Computed values

Au4In3Sb (Cmmm) was studied in DFT-r2SCAN, where its density equals 11.39 g/cm³ and its mean distance to the nearest neighbour equals 2.840 Å.
Within DFT-r2SCAN, LaNiAl (P-6m2) is found to have a density of 5.644 g/cm³, a mean distance to the nearest neighbour of 2.730 Å, a lattice constant a of 4.297 Å, a lattice constant c of 4.132 Å and a mean distance from the Ni site to its 3 nearest neighbours of 2.481 Å.
Nb2CoTa5 (Imm2) was studied in DFT-r2SCAN, where its density equals 14.02 g/cm³, its mean distance to the nearest neighbour equals 2.726 Å, its lattice constant a equals 3.266 Å, its lattice constant b equals 4.632 Å, its lattice constant c equals 18.00 Å and its mean distance from the Co site to its 8 nearest neighbours equals 2.745 Å.
Within r2SCAN+D3(BJ), ordered TiS1.25Se0.5Te0.25 (P3m1) is found to have a density of 4.209 g/cm³, a mean distance to the nearest neighbour of 2.496 Å, a lattice constant a of 3.411 Å, a lattice constant c of 24.95 Å and a mean distance from the Ti site to its 6 nearest neighbours of 2.514 Å.
Within DFT-HSE06, Cs3NbO4 (Imm2) is found to have a density of 4.281 g/cm³, a mean distance to the nearest neighbour of 2.212 Å, a lattice constant a of 6.656 Å, a lattice constant b of 9.162 Å, a lattice constant c of 7.068 Å and a mean distance from the Nb site to its 4 nearest neighbours of 1.844 Å.
Within DFT-r2SCAN, VSi (Fm-3m) is found to have a density of 4.549 g/cm³, a mean distance to the nearest neighbour of 2.434 Å, a lattice constant a of 4.868 Å and a shortest distance from V to another atom of 2.434 Å.
MnCo8Pt2Pd (Amm2) was studied in DFT-r2SCAN, where its density equals 11.43 g/cm³, its mean distance to the nearest neighbour equals 2.522 Å, its lattice constant a equals 3.712 Å, its lattice constant b equals 5.155 Å, its lattice constant c equals 15.54 Å and its mean distance from the Co site to its 12 nearest neighbours equals 2.592 Å.
Within DFT-PBEsol, Hf2CrSi2 (C2/m) is found to have a density of 9.777 g/cm³, a mean distance to the nearest neighbour of 2.479 Å, a lattice constant a of 10.12 Å, a lattice constant b of 3.729 Å, a lattice constant c of 9.498 Å and a β of the conventional cell of 118.2 °.
ScAlSi2 (P-3m1) was studied in DFT-PBEsol, where its density equals 3.052 g/cm³, its mean distance to the nearest neighbour equals 2.517 Å, its lattice constant a equals 4.063 Å, its lattice constant c equals 9.750 Å and its mean distance from the Sc site to its 9 nearest neighbours equals 2.862 Å.
CdSiCl6 (R-3) was studied in DFT-r2SCAN, where its density equals 3.289 g/cm³, its mean distance to the nearest neighbour equals 2.279 Å, its lattice constant a equals 6.096 Å, its lattice constant c equals 16.62 Å and its mean distance from the Cl site to its first shell of neighbours equals 2.224 Å.
Ti3Mo2Cu (P-3m1) was studied in DFT-r2SCAN, where its density equals 7.273 g/cm³, its mean distance to the nearest neighbour equals 2.671 Å, its lattice constant a equals 4.402 Å, its lattice constant c equals 5.429 Å and its mean distance from the Mo site to its 11 nearest neighbours equals 2.798 Å.
Ir2As5O12 (C2/m) was studied in DFT-PBEsol, where its density equals 6.895 g/cm³, its mean distance to the nearest neighbour equals 1.891 Å, its lattice constant a equals 13.34 Å, its lattice constant b equals 5.604 Å, its lattice constant c equals 6.754 Å and its β of the conventional cell equals 114.9 °.
Fe6Cu3PdNi2 (P4/mmm) was studied in DFT-PBEsol, where its density equals 9.042 g/cm³, its mean distance to the nearest neighbour equals 2.500 Å, its lattice constant a equals 2.526 Å and its mean distance from the Cu site to its 12 nearest neighbours equals 2.533 Å.
Within DFT-r2SCAN, ordered Mg0.25Cd0.25Hg0.5Te (I-4m2) is found to have a density of 7.707 g/cm³, a mean distance to the nearest neighbour of 2.988 Å, a lattice constant a of 5.977 Å, a lattice constant c of 12.65 Å and a mean distance from the Hg site to its 6 nearest neighbours of 3.096 Å.
Within DFT-r2SCAN, Ru3Co (Immm) is found to have a density of 11.24 g/cm³, a mean distance to the nearest neighbour of 2.512 Å, a lattice constant a of 2.846 Å, a lattice constant b of 4.349 Å, a lattice constant c of 8.647 Å and a mean distance from the Ru site to its 8 nearest neighbours of 2.616 Å.
Within DFT-PBEsol, Pd5Ni (C2/m) is found to have a density of 11.68 g/cm³, a mean distance to the nearest neighbour of 2.684 Å, a lattice constant a of 4.685 Å, a lattice constant b of 8.128 Å, a lattice constant c of 4.674 Å and a β of the conventional cell of 109.3 °.
Within DFT-r2SCAN, Hg6S3Se2Te (R3m) is found to have a density of 7.611 g/cm³, a mean distance to the nearest neighbour of 2.617 Å, a lattice constant a of 4.330 Å, a lattice constant c of 63.90 Å and a mean distance from the Hg site to its 4 nearest neighbours of 2.659 Å.
Within DFT-PBEsol, Ni6Al5Si (Cmmm) is found to have a density of 6.169 g/cm³, a mean distance to the nearest neighbour of 2.424 Å, a lattice constant a of 4.015 Å, a lattice constant b of 12.06 Å, a lattice constant c of 5.725 Å and a mean distance from the Ni site to its 14 nearest neighbours of 2.631 Å.
Within DFT-r2SCAN, HfTi5Sn4 (P4/m) is found to have a density of 7.492 g/cm³, a mean distance to the nearest neighbour of 2.773 Å, a lattice constant a of 7.390 Å, a lattice constant c of 3.623 Å and a mean distance from the Sn site to its 9 nearest neighbours of 2.850 Å.
Within DFT-r2SCAN, Ti6GaSn (Pmm2) is found to have a density of 5.775 g/cm³, a mean distance to the nearest neighbour of 2.768 Å, a lattice constant a of 4.696 Å, a lattice constant b of 5.596 Å, a lattice constant c of 5.204 Å and a mean distance from the Ga site to its 12 nearest neighbours of 2.878 Å.
Within DFT-PBEsol, Fe2Pd3Au (P4/mmm) (↑↓↑↓ spin stacking of (110) planes) is found to have a density of 12.32 g/cm³ and a mean distance to the nearest neighbour of 2.614 Å.
Within DFT-r2SCAN, TaPt7 (Fm-3m) is found to have a density of 20.67 g/cm³, a mean distance to the nearest neighbour of 2.800 Å, a lattice constant a of 7.921 Å and a mean distance from the Pt site to its 12 nearest neighbours of 2.800 Å.
WSeTe (P1) was studied in r2SCAN+D3(BJ), where its density equals 9.017 g/cm³, its mean distance to the nearest neighbour equals 2.609 Å, its lattice constant a equals 6.773 Å, its lattice constant b equals 6.981 Å and its lattice constant c equals 7.633 Å.
TaSnS4 (P-6m2) was studied in r2SCAN+D3(BJ), where its density equals 5.652 g/cm³, its mean distance to the nearest neighbour equals 2.530 Å, its lattice constant a equals 3.442 Å, its lattice constant c equals 12.26 Å and its mean distance from the Sn site to its 6 nearest neighbours equals 2.561 Å.
Pb3Zn2Se2Te3 (Imm2) was studied in DFT-r2SCAN, where its density equals 6.071 g/cm³, its mean distance to the nearest neighbour equals 2.810 Å, its lattice constant a equals 4.362 Å, its lattice constant b equals 4.501 Å, its lattice constant c equals 36.03 Å and its mean distance from the Pb site to its 4 nearest neighbours equals 3.084 Å.
Tl2TeS4 (C2/m) was studied in r2SCAN+D3(BJ), where its density equals 5.930 g/cm³, its mean distance to the nearest neighbour equals 2.530 Å, its lattice constant a equals 12.06 Å, its lattice constant b equals 3.906 Å, its lattice constant c equals 9.503 Å and its β of the conventional cell equals 123.8 °.
Within DFT-r2SCAN, BaNbP2 (R-3m) is found to have a density of 5.371 g/cm³, a mean distance to the nearest neighbour of 2.728 Å, a lattice constant a of 3.799 Å, a lattice constant c of 21.68 Å and a mean distance from the Nb site to its 6 nearest neighbours of 2.596 Å.
Nb2WReS8 (Pm) was studied in r2SCAN+rVV10, where its density equals 6.058 g/cm³, its mean distance to the nearest neighbour equals 2.410 Å, its lattice constant a equals 6.460 Å, its lattice constant b equals 12.31 Å, its lattice constant c equals 6.462 Å and its β of the conventional cell equals 119.9 °.
Within DFT-PBEsol, CoAu4Cu3 (P3m1) is found to have a density of 14.93 g/cm³, a mean distance to the nearest neighbour of 2.623 Å, a lattice constant a of 2.775 Å, a lattice constant c of 17.30 Å and a mean distance from the Au site to its 12 nearest neighbours of 2.765 Å.
Within DFT-r2SCAN, CoNi5Al2 (I4/mmm) is found to have a density of 7.626 g/cm³, a mean distance to the nearest neighbour of 2.491 Å, a lattice constant a of 5.044 Å, a lattice constant c of 6.957 Å and a mean distance from the Co site to its 12 nearest neighbours of 2.501 Å.
FeTe (P63/mmc) was studied in DFT-r2SCAN, where its density equals 7.627 g/cm³, its mean distance to the nearest neighbour equals 2.658 Å, its lattice constant a equals 4.254 Å, its lattice constant c equals 5.097 Å and its mean distance from the Fe site to its 8 nearest neighbours equals 2.712 Å. Experimentally, FeTe (P63/mmc) has a = 3.8, c = 5.651 Å (NiAs type, 298 K). Experimentally, FeTe (P4/nmm) has a density of 6.8 g/cm³.
Within DFT-r2SCAN, Zr2NiGa (P4/mmm) is found to have a density of 7.431 g/cm³, a mean distance to the nearest neighbour of 2.811 Å, a lattice constant a of 3.053 Å, a lattice constant c of 7.453 Å and a mean distance from the Zr site to its 14 nearest neighbours of 3.035 Å.